## fcc iridium, (001) face, 7.7 Å film
DFT-PBE results
remark: doubtful: it includes the strain energy of another functional's geometry
surface formation energy: 2.99 J/m²